Simulation summary

Formula & Space group & Case & Theory & Computed Eg [eV] & experimental value \\
\hline
MgSO4 & Cmcm & at 7.5 GPa & r2SCAN50 & 12.13 & - \\
hexagonal AlCu & P6/mmm & - & HSE & 0.00 & AlCu (C2/m): band gap = 0 eV (metallic, no gap) \\